First-principles data

According to r2SCAN, Sr₂Ti₆O₁₁N₂ in Cm has a formation energy from the elements of -3.08 eV atom⁻¹. At the r2SCAN+rVV10 level, K₂NbI₂Br₄ in C2/m shows a VB1–VB2 splitting in the spin channel of the VBM of 1.02 eV. According to r2SCAN, Cs2CdZnCl6 in Fm-3m has a r2SCAN band gap without spin-orbit coupling of 2.39 eV. According to r2SCAN, Ni₅Si in Cmmm has a magnetic moment per atom of 0.31 Bohr magnetons per atom. According to r2SCAN+U, brownmillerite-type Sr₂Co₂O₅ in Ima2 has an unscreened Drude plasma energy of 1.47 eV, a minimum principal-axis bare plasma energy ħω_p,min of 0.26 eV, a lowest plasmon energy ħω_pl of 0.69 eV, a width of the transparent window on the high-energy side of the plasmon of 0.04 eV, a solar absorptance αs (opaque) of 81 % and a T_lum (film thickness 10 nm) of 72 %. At the r2SCAN level, FeCo₃Ga₄ in P4/mmm shows a Js of 0.006 T and a spin polarization of the density of states at the Fermi level of -4 %. At the r2SCAN level, Ta₂V₄W₅ in P1̄ shows an unscreened Drude plasma energy of 5.47 eV, a minimum principal-axis bare plasma energy ħω_p,min of 5.20 eV, a lowest plasmon energy ħω_pl of 23.83 eV, a plasmonic figure of merit −ε′/ε″ at 633 nm of 0.03, a solar absorptance αs (opaque) of 36 % and a T_lum (film thickness 10 nm) of 19 %. At the r2SCAN level, Ca₂Ru₂GeSi in P4mm shows a Re εr at 633 nm wavelength of 4.5 and a dielectric loss factor ε″ at 633 nm wavelength of 13. According to r2SCAN+U, Ca₄Ni₃CoSi₈O₂₄ in P2 has a formation energy from the elements of -2.88 eV atom⁻¹. At the r2SCAN level, GdYO₂S in P3m1 shows an electric field gradient (EFG) Vzz at gadolinium nuclei of 1.56 ×10²¹ V/m², an asymmetry parameter of the electric field gradient at Gd of 0.01, a magnitude of CQ(Gd) of 48.0 MHz, a maximum gadolinium nuclear quadrupole resonance (NQR) frequency of 24.0 MHz, an electric field gradient (EFG) Vzz at yttrium nuclei of 0.94 ×10²¹ V/m² and an asymmetry parameter of the electric field gradient at Y of 0.00. At the r2SCAN level, SrRhIrAs₂ in I4̄m2 shows an average net Bader charge per Sr atom of 1.42 e, an average net Bader charge per Rh atom of -0.23 e, an average net Bader charge per Ir atom of -0.54 e and an average net Bader charge per As atom of -0.32 e. At the r2SCAN shifted to the HSE06 gap level, K₆PuO₆ in R3̄ shows a static index of refraction (electronic only) of 1.76, an electronic dielectric constant of 3.10, a refractive index at 589 nm of 1.81, a static electronic birefringence of 0.008, an optical birefringence at 589 nm of 0.014 and an Abbe number of 20. At the r2SCAN+rVV10 level, Cs₂AgNdI₆ in P3̄m1 shows a formation energy from the elements of -1.46 eV atom⁻¹. According to r2SCAN, Ba₃Ag₂Ga₄ in C2/m has a Ba-5d N(EF) per eV per Ba atom of 0.54, an Ag-4d N(EF) per eV per Ag atom of 0.058, a Ga-4s N(EF) per eV per Ga atom of 0.033 and a Ga-4p N(EF) per eV per Ga atom of 0.66. According to r2SCAN+rVV10, Tl₂CdNpCl₈ in P2/m has a magnetic moment per atom of 0.25 Bohr magnetons per atom. At the r2SCAN+rVV10 level, K₄ThPu₃Se₈ in R3̄m shows a Th–Se nearest-neighbor distance of 2.93 angstrom, a Pu–Se nearest-neighbor distance of 2.96 angstrom and a K–Se nearest-neighbor distance of 3.29 angstrom. According to r2SCAN+rVV10 shifted to the HSE06 gap, Na3LiBr4 in Cmmm has a static index of refraction (electronic only) of 1.72, an electronic dielectric constant of 2.96, a refractive index at 589 nm of 1.75, a static electronic birefringence of 0.001, an optical birefringence at 589 nm of 0.001 and an Abbe number of 37. At the r2SCAN level, La₄Zn₃In₅ in Pm shows a formation energy from the elements of -0.61 eV atom⁻¹. According to r2SCAN, BaTeO₃ in P2₁/c has a formation energy from the elements of -2.09 eV atom⁻¹. At the r2SCAN level, BiIn₂TaO₈ in Cmmm shows a magnitude of CQ(In) of 99.2 MHz, a maximum indium nuclear quadrupole resonance (NQR) frequency of 16.0 MHz, an electric field gradient (EFG) Vzz at tantalum nuclei of 28.7 ×10²¹ V/m², an asymmetry parameter of the electric field gradient at Ta of 0.75, a magnitude of CQ(Ta) of 2202 MHz and a maximum tantalum nuclear quadrupole resonance (NQR) frequency of 444 MHz. At the r2SCAN level, Ni₁₀Ga₆B in P3̄1m shows a mean Bader basin volume V_Bader of Ni of 11.6 Å³, a mean Bader basin volume V_Bader of Ga of 11.9 Å³ and a mean Bader basin volume V_Bader of B of 7.4 Å³. According to r2SCAN, NiSnTe in Pmn2₁ has a theoretical bandgap of 0.00 eV. At the r2SCAN+rVV10 level, La₅PtTe₄ in I4/mmm shows a formation energy from the elements of -1.68 eV atom⁻¹. At the r2SCAN level, SrPd(PO₄)₂ in C2/c shows a mean Bader basin volume V_Bader of Sr of 17.5 Å³, a mean Bader basin volume V_Bader of Pd of 10.6 Å³, a mean Bader basin volume V_Bader of P of 2.9 Å³ and a mean Bader basin volume V_Bader of O of 14.7 Å³.